At the r²SCAN level, ZrIr2In in P4/mmm shows a N(E) within ~0.2 eV of EF of 0.327 states/eV per atom, a direction-averaged ωp of 4.569 eV, a Drude plasma frequency for light polarized in the basal plane of 2.495 eV, an intraband plasma frequency ωp (E ∥ c) of 7.083 eV, a direction-averaged ρλ of 15.35 10⁻¹⁶ Ω m² and a resistivity–mean free path product in the basal plane of 43.44 10⁻¹⁶ Ω m².
According to vdW-DF-cx, Zr6CSb in R-3 has a N(E) within ~0.2 eV of EF of 0.778 states/eV per atom.
According to HSE06, MgAgPdZn in F-43m (on the lattice of MgRhPdZn) has a N(E) within ~0.2 eV of EF of 0.257 states/eV per atom and a Fermi-surface average of vF of 13.30 10⁵ m/s.
At the AM05 level, AlMgBa in I4/mmm shows a N(E) within ~0.2 eV of EF of 0.689 states/eV per atom.
At the LDA level, HfPdAgZn in F-43m shows a N(E) within ~0.2 eV of EF of 0.627 states/eV per atom and a Fermi-surface average of vF of 4.719 10⁵ m/s.
At the SCAN level, Ni2HfP2 in I4/mmm shows a N(E) within ~0.2 eV of EF of 0.310 states/eV per atom.
According to PBEsol, Mo5Sc in C2/m (+0.75% equibiaxial strain in (001)) has a N(E) within ~0.2 eV of EF of 0.675 states/eV per atom, an energy relative to the unstrained structure of 2.217 meV per atom and an average of the two in-plane principal stresses (tension taken as positive) of 2.981 GPa.
According to TM, rock-salt titanium(IV) carbide ([111] axis strained by +2%, remaining dimensions unchanged) has a N(E) within ~0.2 eV of EF of 0.148 states/eV per atom, an energy relative to the unstrained structure of 5.523 meV per atom and a uniaxial stress (tension positive) of 9.618 GPa.